Simulation summary

## antiperovskite Fe3SnN (space group Pm-3m)
PBE results
calculated band-gap energy: 0.00 eV

## NaSb3O8 (space group P2)
LDA results
formation enthalpy: -1.71 eV atom⁻¹